{"compound": "a single Ga adatom on Cu(100)", "method": "transition-state theory on PBEsol with r²SCAN+rVV10's prefactor", "remark": "the same calculation in r2SCAN+rVV10 missed its lab check on barriers; the prefactor is assumed, and may be tenfold off", "Γex per path for adatom exchange with a surface atom at 25 °C [s⁻¹]": 0.13, "Γex per path for adatom exchange with a surface atom at 100 °C [s⁻¹]": 68, "Γex per path for adatom exchange with a surface atom at 250 °C [s⁻¹]": 84000, "Γex per path for adatom exchange with a surface atom at 400 °C [s⁻¹]": 4.4e+06}